First-principles data

crystal & theory & remark & D_0 [eV] \\
\hline
Cl atom loss from gaseous SnCl$_2$(C$_2$H$_4$) to form SnCl(C$_2$H$_4$) & r²SCAN-D4//ωB97X-D3(BJ) & not checked against measurements & 3.64 \\